{"formula": "tetragonal Ag3PtY4", "sg": "P4/mmm", "xc": "r²SCAN", "bulk modulus K [GPa]": 82}
{"formula": "monoclinic Sr3WO6 (tristrontium tungstate)", "sg": "C2/m", "xc": "r²SCAN", "elastic stiffness C46 [GPa]": -14.1}
{"formula": "tetragonal CuNi3Sc4", "sg": "P4/mmm", "xc": "r²SCAN", "CIE L*": 64, "a*": 5, "CIELAB b*": -2, "chroma in the CIE L*a*b* colour space": 5}
{"formula": "orthorhombic Ni2Y2Ge3", "sg": "Cmcm", "xc": "r²SCAN", "CIE L*": 76, "a*": -1, "CIELAB b*": 4, "chroma in the CIE L*a*b* colour space": 5}
{"formula": "orthorhombic AlAu3La2", "sg": "Fmmm", "xc": "r²SCAN", "formation enthalpy [eV/atom]": -0.84}
{"formula": "monoclinic Zr2ON2", "sg": "Cc", "xc": "r²SCAN", "average electron effective mass [mₑ]": 1.50}
{"formula": "tetragonal ordered Mg0.5Zn0.5SiP2", "sg": "I-4", "xc": "r²SCAN", "dE_g/dP [meV/GPa]": -28.2, "calculated volume deformation potential of the band gap aV [eV]": 2.42, "calculated hydrostatic deformation potential of the lowest direct gap (dE/d ln V) [eV]": 2.42, "inverse volume compressibility [GPa]": 85.9}
{"formula": "Co2Al", "sg": "Cmcm", "xc": "r²SCAN", "V/N [A^3/atom]": 11.4}